{"formula": "scandium gallium aluminum phosphide (Sc₃Ga₂Al₃P₈)", "sg": "No. 35", "xc": "r2SCAN", "lattice constant a [Å]": 7.915, "lattice constant b [Å]": 7.919, "lattice constant c [Å]": 11.48}
{"formula": "y-Y₂Si₂O₇", "case": "oxygen-site germanium (site 3 of 5), 1 in 28", "xc": "HSE06", "lattice constant a [Å]": 5.030, "lattice constant b [Å]": 7.989, "lattice constant c [Å]": 7.540, "mean distance from the doped site to its 2 nearest neighbours [Å]": 2.256, "change in volume per atom [%]": 1.965}
{"formula": "V2Ir3Zn", "sg": "P4/mmm", "case": "Au substituting for Zn, 1 in 4", "xc": "r2SCAN", "lattice constant a [Å]": 2.787, "lattice constant c [Å]": 10.76, "mean distance from the doped site to its 12 nearest neighbours [Å]": 2.774, "change in volume per atom [%]": 1.963}
{"formula": "SrLaGa₂ intermetallic", "sg": "No. 2", "case": "gallium-site germanium (8-fold site), 1 in 16", "xc": "r2SCAN", "lattice constant a [Å]": 4.336, "lattice constant b [Å]": 6.348, "lattice constant c [Å]": 9.115, "mean distance from the doped site to its 2 nearest neighbours [Å]": 2.657, "change in volume per atom [%]": -0.229}